Simulation summary

| Crystal | Space group | Functional | Remark | Result |
|---|---|---|---|---|
| gas-phase reaction Al(C2H5)2(EtCp) → Al(cyclo[C(CH2)CHCHCHCH])(C2H5)2 + CH3 | - | a collision-limit estimate on ωB97M-V//PBE0-D3(BJ) with Lindemann falloff | not checked against measurements | upper bound on the rate constant as log10(k/s⁻¹), 300 °C, 100 Pa N2 -10.3 |
| NbP | I41md | r²SCAN | not checked against measurements | bulk ballistic conductance per unit area along [100] at 300 K 0.0603 ×10¹⁵ S/m² |